We ran PBEsol on MoS3 (molybdenum trisulfide) (space group Pm-3m, cubic) and found that its Fermi-level density of states is 0.703 states/eV per atom and its Fermi velocity averaged over the Fermi surface is 5.529 10⁵ m/s.
We ran r²SCAN on CsCl-type cobalt monosilicide (space group Pm-3m, cubic) and found that its formation energy is -0.4 eV per atom. As measured, CoSi (P213) has a formation enthalpy of -100 kJ/mol, or -0.52 eV/atom (298 K).